DFT results

| Formula | Case | Theory | Remark | Result |
|---|---|---|---|---|
| orthorhombic (Pca2_1) Hf<sub>0.5</sub>Zr<sub>0.5</sub>O<sub>2</sub>(001) ferroelectric capacitor with Ti-terminated TiN(111) electrodes at zero bias | 8 cation planes thick, ordered alloy, rock-salt TiN strained to fit the film, abrupt single-domain model, polarization counted from cubic fluorite, polarized from bottom to top, with one O vacancy between cation planes 1 and 2 from the bottom, on a site that is threefold in the bulk, one per 79 Å², neutral cell | spin-polarized r²SCAN+rVV10 on geometries relaxed without spin | not checked against measurements; the film became distorted at an interface | energy of vacancy formation (uncorrected, O<sub>2</sub> reservoir at 0 K) 6.29 eV |
| (111)-oriented polar orthorhombic Hf<sub>0.5</sub>Zr<sub>0.5</sub>O<sub>2</sub> (space group Pca2_1) between short-circuited (0001)-oriented ruthenium electrodes | 6 cation planes thick, ordered alloy, hcp Ru strained to fit the film, abrupt single-domain model, polarization counted from cubic fluorite, polarized from bottom to top, with one O vacancy in the outermost layer at the top interface, one per 45 Å², neutral cell | r²SCAN+rVV10 | not checked against measurements | energy of vacancy formation (uncorrected, O<sub>2</sub> reservoir at 0 K) 4.13 eV; excess Bader electron count due to the defect, summed over the bottom electrode's own atoms 0.03; defect-induced Bader electron gain of the top electrode's own atoms 0.79 |
| short-circuited NiSi<sub>2</sub>(111)/Al<sub>0.67</sub>Sc<sub>0.33</sub>N(0001)/NiSi<sub>2</sub>(111) capacitor with a wurtzite film and Si-terminated electrodes | 8 cation planes thick, ordered alloy with zigzag chains of the rarer cation, fluorite-type NiSi2 strained to fit the film, abrupt single-domain model, polarized from bottom to top, with one N vacancy in the outermost layer at the bottom interface, one per 83 Å², neutral cell | RPBE on r²SCAN+rVV10 geometries | not checked against measurements | energy of vacancy formation (uncorrected, N<sub>2</sub> reservoir at 0 K) 1.99 eV |
| a shorted capacitor of polar (Pca21) Hf0.5Zr0.5O2 (111) between Rh(111) electrodes | 6 cation planes thick, ordered alloy, fcc Rh strained to fit the film, abrupt single-domain model, polarization counted from cubic fluorite, polarized from bottom to top, with one O vacancy just above cation plane 5 from the bottom (by its place in the cubic fluorite), on a site that is fourfold in the bulk, one per 45 Å², neutral cell | r²SCAN+rVV10 | not checked against measurements | energy of vacancy formation (uncorrected, O<sub>2</sub> reservoir at 0 K) 5.83 eV; excess Bader electron count due to the defect, summed over the bottom electrode's own atoms 0.11; defect-induced Bader electron gain of the top electrode's own atoms 0.52 |
| a shorted capacitor of polar (Pca21) Hf0.5Zr0.5O2 (001) between Ta-ended TaN(111) electrodes | 8 cation planes thick, ordered alloy, rock-salt TaN strained to fit the film, abrupt single-domain model, polarization counted from cubic fluorite, polarized from bottom to top, with one O vacancy in the outermost layer at the top interface, one per 79 Å², neutral cell | PBEsol with a finer k-mesh on r²SCAN+rVV10 geometries | not checked against measurements; an electrode reconstructed | energy of vacancy formation (uncorrected, O<sub>2</sub> reservoir at 0 K) 4.32 eV |
| (001)-oriented polar orthorhombic Hf<sub>0.5</sub>Zr<sub>0.5</sub>O<sub>2</sub> (space group Pca2_1) between short-circuited (110)-oriented molybdenum electrodes | 8 cation planes thick, ordered alloy, bcc Mo strained to fit the film, abrupt single-domain model, polarization counted from cubic fluorite, polarized from bottom to top, with one O vacancy in the outermost layer at the bottom interface, one per 79 Å², neutral cell | PBEsol on r²SCAN+rVV10 geometries | not checked against measurements | energy of vacancy formation (uncorrected, O<sub>2</sub> reservoir at 0 K) 4.20 eV |
| a shorted capacitor of polar (Pca21) Hf0.5Zr0.5O2 (001) between Pt(110) electrodes | 8 cation planes thick, ordered alloy, fcc Pt strained to fit the film, abrupt single-domain model, polarization counted from cubic fluorite, polarized from bottom to top, with one O vacancy in the outermost layer at the bottom interface, one per 79 Å², neutral cell | PBEsol on r²SCAN+rVV10 geometries | not checked against measurements; the electrode is strained by up to 5.7%; an electrode reconstructed | energy of vacancy formation (uncorrected, O<sub>2</sub> reservoir at 0 K) 2.51 eV |
| orthorhombic (Pca2_1) Hf<sub>0.5</sub>Zr<sub>0.5</sub>O<sub>2</sub>(001) ferroelectric capacitor with O-terminated RuO<sub>2</sub>(100) electrodes at zero bias | 8 cation planes thick, ordered alloy, rutile RuO2 strained to fit the film, abrupt single-domain model, polarization counted from cubic fluorite, polarized from bottom to top, with one O vacancy in the outermost layer at the bottom interface, one per 79 Å², neutral cell | r²SCAN+rVV10 | not checked against measurements; an energy is sensitive to spin; the film became distorted at an interface | energy of vacancy formation (uncorrected, O<sub>2</sub> reservoir at 0 K) 1.82 eV |
| polar orthorhombic Hf<sub>0.5</sub>Zr<sub>0.5</sub>O<sub>2</sub>(001) thin film (space group Pca2_1) with silicon-terminated MoSi<sub>2</sub>(001) top and bottom electrodes shorted together | 8 cation planes thick, ordered alloy, tetragonal MoSi2 strained to fit the film, abrupt single-domain model, polarization counted from cubic fluorite, polarized from bottom to top, with one O vacancy in the outermost layer at the top interface, one per 53 Å², neutral cell | LDA on r²SCAN+rVV10 geometries | not checked against measurements | energy of vacancy formation (uncorrected, O<sub>2</sub> reservoir at 0 K) 4.71 eV |
| RuAl(110)/Pca2_1-Hf<sub>0.5</sub>Zr<sub>0.5</sub>O<sub>2</sub>(001)/RuAl(110) heterostructure under short-circuit boundary conditions | 8 cation planes thick, ordered alloy, CsCl-type RuAl strained to fit the film, abrupt single-domain model, polarization counted from cubic fluorite, polarized from bottom to top, with one O vacancy in the outermost layer at the top interface, one per 79 Å², neutral cell | RPBE on r²SCAN+rVV10 geometries | not checked against measurements | energy of vacancy formation (uncorrected, O<sub>2</sub> reservoir at 0 K) 3.17 eV |
| (001)-oriented polar orthorhombic Hf<sub>0.5</sub>Zr<sub>0.5</sub>O<sub>2</sub> (space group Pca2_1) between short-circuited (110)-oriented iridium electrodes | 8 cation planes thick, ordered alloy, fcc Ir strained to fit the film, abrupt single-domain model, polarization counted from cubic fluorite, polarized from bottom to top, with one O vacancy in the outermost layer at the top interface, one per 79 Å², neutral cell | PBEsol with a finer k-mesh on r²SCAN+rVV10 geometries | not checked against measurements; includes a change in the film far from the defect | energy of vacancy formation (uncorrected, O<sub>2</sub> reservoir at 0 K) 3.43 eV |